## initially bare AlN(10-10), after replacing 1.1 N per nm² by 3 F each, 0.93 nm² cell
HSE06//r2SCAN+rVV10 results
valence band maximum of the slab's upper half relative to vacuum: -7.56 eV
lowest unoccupied state in the upper half of the slab, referenced to the vacuum level: -3.04 eV

## ionizing electron–AlCl(NH3) collision producing AlCl + NH3⁺ + 2e in the gas phase
B2GP-PLYP-D3(BJ)//ωB97X-D3(BJ) results
remark: not checked against measurements
0 K thermochemical threshold energy: 10.48 eV

## aqueous complexation reaction Au(H2O)2⁺ + C3H3N2⁻ = Au(C3H4N2)(OH)⁰ + H2O, ligand, in any protonation state: imidazole
r2SCAN-D4/SMD//B3LYP-D4 with 12 explicit outer waters results
remark: the same calculation in ωB97M-V/SMD missed its lab check; the method's mean absolute error on like measurements is 1.9 log units
log10 of the complex formation constant at 25 °C: 20.2

## inward transport of atomic nitrogen at the silicon-terminated (111) facet of TiSi2 in the C54 structure, axes a < b < c, 1.5 N atoms/nm², from its most stable site on the surface to that up to 2.15 Å deep
r2SCAN+rVV10 on rescaled rev-vdW-DF2 geometries results
remark: not checked against measurements; the clean surface is partly reconstructed
energy barrier for the entire pathway, neglecting zero-point vibrational energy: 1.36 eV

## α-Ga2O3 [R-3c], interstitial H, in the growth that favours it most, with chemical potentials relative to the elements of -0.71 eV for H
r2SCAN with HSE06 band edges + a hydrogenic model with r2SCAN's band mass results
remark: not checked against measurements
ΔE_f(q = 0) with the Fermi energy at the VBM: 2.80 eV

## Li2AgPb [F-43m], r2SCAN structure
r2SCAN + Boltzmann transport with a constant mean free path results
remark: this method missed its lab check
ordinary R_H at 295 K (low-field limit, negative if electron-like): 2.38 ×10⁻¹⁰ m³/C

## Co adatom on free-standing 1L 1H-MoSe2 with one top-face Se atom exchanged for O
HSE06+rVV10 on r2SCAN+rVV10 geometries results
remark: not checked against measurements; assumes that the spin changes freely
penetration barrier from above, relative to the landing site: 1.92 eV
activation energy for passing through the sheet from below, starting from the landing site: 1.57 eV

## C/CoSi2(111), Si-terminated, CaF2-type substrate, one adsorbed C atom per cell, cleaved so that the top layer lies 0.77 Å above the next layer, (Co), surface cell of 147 Å²
DFT (r2SCAN) results
remark: not checked against measurements
k∥-conserving fraction of electron reflection: 0.71
proportion of electrons scattered into another band on reflection: 0.49

## H-terminated Si(110) (except at the reaction site), reaction GeH3SiH3(g) → GeH2SiH3* + H* (dissociative adsorption) at two bonded surface atoms (bare Si and bare Si), periodic cell with a 1.25 nm² cross section
HSE06-D3(BJ)//r2SCAN+rVV10 with a CCSD(T) cluster correction results
remark: not checked against measurements
E_ads before reaction (negative = bound): -0.52 eV
reaction energy relative to the separated reactants: -2.67 eV

## SiHMe3 adsorbed on bare monoclinic ZrO2(-111), coverage 0.75 per nm², intact
ωB97M-V//r2SCAN+rVV10 results
remark: not checked against measurements; at best metastable, as a reacted form is lower in r2SCAN+rVV10
electronic adsorption energy ΔE_ads, exothermic negative: -0.92 eV

## freestanding (110)-oriented HfO2 thin film 12 cation layers thick, cut from the ferroelectric orthorhombic Pca2_1 phase, bulk P ∥ c, clean slab
LDA on r2SCAN+rVV10 geometries results
remark: not checked against measurements
surface energy (mean of both faces): 1.88 J m⁻²
E_rel (reference: bulk monoclinic P21/c): 405.0 meV per cation
bulk energy difference ΔE, parent phase minus monoclinic (P21/c) phase: 48.6 meV per cation
magnitude of the vacuum potential step across the slab: 0.01 eV

## tin-doped rocksalt Zn0.67Mg0.33O, dopant site fraction 2.08%, compensating cation-vacancy site fraction 2.08%, cell and ions relaxed to zero stress, single Zn30Mg16SnO48 SQS cell
r2SCAN+rVV10 results
average effective coordination number of O: 5.8
mean bond length at O sites: 2.115 Å

## RP-structured Sr3Hf2O7, C2/c film, (001) orientation, biaxial strain of -2%, a ≤ b along the ideal Ruddlesden-Popper axes
PBEsol on r2SCAN+rVV10 geometries results
remark: this method missed its lab check
aa component of the electronic dielectric tensor: 4.22
ε_∞ along b: 4.22
ε_∞ (E ∥ c): 4.28

## gaseous La(NH2), name: amidolanthanum
r2SCAN-D4//ωB97X-D3(BJ) results
ΔE(singlet → triplet) excluding zero-point energy: 0.06 eV

## gas-phase reaction Al(C2H5)2F → Al(C2H5)2 + F
rev-vdW-DF2//PBE0-D3(BJ) results
remark: not checked against measurements
Δ_rH(298 K): 671.0 kJ mol⁻¹

## WO2F2* → WO2F* + F* on W(110)
harmonic transition-state theory on RPBE//rev-vdW-DF2 results
log10(k_f/s⁻¹) at 200 °C: 5.3
log10(k_f/s⁻¹) at 300 °C: 6.7
log10(k_f/s⁻¹) at 400 °C: 7.6
log10 of the reverse reaction rate per site in s⁻¹ at unit coverages and 300 °C: 4.9
base-10 logarithm of the reactive sticking coefficient at 300 °C: 0.0

## amorphous In-Ga-Zn oxide (In:Ga:Zn = 1:3:6), Zn atom (bonded to 4 O at 1.89 to 2.07 Å), defect-free, quenched sample 2
DFT (r2SCAN) results
remark: such values missed their lab check; a learned potential made the glass
electric quadrupole interaction constant C_Q(⁶⁷Zn): 25.2 MHz
asymmetry parameter η of the electric field gradient tensor: 0.37

## the reaction MoCl4* + SiH3* → MoCl3* + SiH3Cl* on Si-terminated tetragonal MoSi2(112)
rev-vdW-DF2 results
remark: further bonds break past the saddle
d(Mo–Cl) at the transition state for the bond being cleaved: 3.14 Å
d_TS(Cl-Si), forming bond: 3.51 Å
ν‡ (magnitude of the imaginary frequency, fixed slab): 71 cm⁻¹
transition-state net Bader charge of the adsorbate: -1.36 e
ΔE_ZPE‡ for the forward reaction: 0.01 eV

## 3C-SiC (F-43m) with Bi on 0.926% of the C sites (4.5×10²⁰ cm⁻³), periodic array of neutral dopants, at the undoped r2SCAN lattice, no spin-orbit coupling
DFT (r2SCAN) results
remark: not checked against measurements
cell volume times rms matrix element of the dopant potential between conduction states separated by 1.44 Å⁻¹ and lying 0.00 eV from the band edge: 190 eV Å³

## Ir [Fm-3m], Mg solute atom at an Ir lattice site, coherent TB on (111),
DFT (r2SCAN) results
Bader charge on Mg at the site closest to the fault plane: 1.64 e
nearest-neighbor distance of Mg on the site nearest the fault plane: 2.73 Å
Bader charge on Mg in the bulk-like region far from the fault: 1.64 e
shortest interatomic distance to Mg at a site far from the fault: 2.721 Å
relaxation volume at a bulk-like site far from the fault plane: 0.6 Å³

## the gas-phase dissociative ionization e⁻ + RuO2Br → RuO2⁺ + Br + 2 e⁻
ωB97M-V//ωB97X-D3(BJ) results
remark: not checked against measurements
0 K thermochemical threshold energy: 12.52 eV

## unsaturated bond on a Si atom bonded to three other Si atoms, close to the interface of Al2O3 on Si(001), 0.5 Å into the Si from interface 2, the lower (001) face of Si against Al2O3, total charge 0, reaction: Si• + H2O → Si-OH + H
DFT (r2SCAN) results
remark: one path at one site in one model; the released atom ends up bonded, not free; not checked against measurements
apparent reaction barrier measured from the isolated neutral dangling bond and gaseous H2O: 0.64 eV

## vacancy-compensated Gd-doped Pca2₁ ZrO2, Gd on 12.5% of cation sites and vacancies on 3.12% of O sites, film orientation (001), biaxial strain 0%, alloy model: one Zr28Gd4O62 SQS, domain state: single, tensor axes: 1 = long axis, 3 = P direction from the fluorite reference
DFT-PBEsol results
remark: not checked against measurements; a more distorted form of the stress-free polar phase is lower
piezoelectric charge constant d33,f of a clamped film, perpendicular to the film plane: -2.86 pm/V

## reduced-density amorphous InGaZnO4 (ρ = 5.53 g cm⁻³), O atom (of a hydroxyl; neighbours Ga at 1.92 Å (which has 4 O), Zn at 1.96 Å (4 O), Zn at 2.39 Å (5 O); H at 0.974 Å; 0.97 Å from the defect) at interstitial H (charge +1; as a hydroxyl; nearest metals Zn at 2.3 Å, Ga at 2.4 Å, Zn at 2.8 Å, Zn at 2.9 Å and Zn at 3.1 Å)
r2SCAN with half a core hole results
remark: such values missed their lab check; a learned potential made the glass
O K-edge XAS onset shift vs. the same atom in the defect-free structure: 2.13 eV
E_centroid(with defect) − E_centroid(without defect) for the same atom's O K-edge absorption: 1.16 eV